First-principles data

Compound & Space group & Method & Remark & Energy of mixing ΔE$_{mix}$ (reference states: InGaAs$_{2}$ and AlGaAs$_{2}$, both in space group R3m) [meV per atom] \\
\hline
AlIn2Ga3As6 & Cm & LDA & doubtful: it includes the strain energy of another functional's geometry & -2.037 \\